{"formula": "Ti4 on S-deficient monolayer MoS2 (freestanding, one S vacancy per 16 top S sites)", "case": "lowest-energy structure found, unreacted with the surface", "xc": "PBEsol", "remark": "the same calculation in r2SCAN+rVV10 missed its lab check; each separated part has a vacancy of its own; rests on an intact structure that is metastable against reacting with the surface; the flat form isn't level", "E_b/n relative to isolated adatoms (positive = attractive) [eV]": -1.13, "ΔE for detaching one adatom to infinite separation on the surface [eV]": -0.64, "fragmentation energy, N → 2 + 2 atoms, both fragments adsorbed [eV]": -0.10}